Within r2SCAN, MgAs2O6 (space group P63/mcm) (300 K) is found to have a cutoff frequency for 50% of the phonon heat transport in 100 nm grains of 128 cm^-1 and a cutoff frequency for 90% of the phonon heat transport in 100 nm grains of 379 cm^-1.